Compound & Case & Theory & Remark & Result \\
\hline
bare TiO$_2$-terminated tetragonal SrTiO$_3$(001) after adsorption of 14.9 HCl per nm² & removal of one surface atom as TiCl4(g), simulation cell with a 1.21 nm² cross-section parallel to the surface & RPBE//r2SCAN+rVV10 & not checked against measurements; a rebuilt layer, which a real surface needn't reach; an upper bound & lowest-energy removal cost among the sites examined, any ligands taken off the surface -0.37 eV \\
Al1 N1 & H interstitial adjacent to Ca replacing Al, charge +1, C1 symmetry, atom: the defect's H, with 1 N as neighbours & r2SCAN meta-GGA & - & H···A distance (A = nearest acceptor faced by N–H, here N) 2.11 Å; N···N separation in the N–H···N contact with the nearest acceptor that the bond faces 2.8 Å; ∠N–H···N (nearest acceptor faced by N–H) 123 deg \\